Computed values

| crystal | symmetry | case | theory | remark | result |
|---|---|---|---|---|---|
| SrFe2Sb2 | P-3m1 | on the lattice of SrMn2Sb2 | r2SCAN | doubtful: it relaxed to a cell whose proportions differ from the given one's by over 8% | net magnetic moment μ 1.48 μB/atom |
| monoclinic Ca2Au2AsP | C2/m | - | r2SCAN | doubtful | ΔH_mix relative to CaAuAs (P63mc) and CaAuP (P63mc) -0.513 meV/atom |